Simulation summary

Within DFT (r2SCAN), Pd3Rh3Nb2 in #47 is found to have a maximum ρλ over the transport axes of 24.4 ×10⁻¹⁶ Ω m².
Ir3CoLa8 in #166 was studied in r2SCAN+rVV10, where its maximum ρλ over the transport axes equals 22.4 ×10⁻¹⁶ Ω m² and its transport spin polarization Pt equals -9 %.
Ag2Cs6O in #186 was studied in DFT (r2SCAN), where its maximum ρλ over the transport axes equals 81.9 ×10⁻¹⁶ Ω m².
Ga3ZnNi3 in #166 was studied in DFT (r2SCAN), where its maximum ρλ over the transport axes equals 8.35 ×10⁻¹⁶ Ω m².
Within DFT (r2SCAN), Ta4C2AsP in #187 is found to have a maximum ρλ over the transport axes of 12.6 ×10⁻¹⁶ Ω m².
Within DFT (r2SCAN), RuMg3Sc4 in #123 is found to have a maximum ρλ over the transport axes of 31.3 ×10⁻¹⁶ Ω m².
Within DFT (r2SCAN), RhZrGe in #189 is found to have a maximum ρλ over the transport axes of 23.0 ×10⁻¹⁶ Ω m².
Fe6ScSi6 in #191 was studied in DFT (r2SCAN), where its maximum ρλ over the transport axes equals 37.5 ×10⁻¹⁶ Ω m².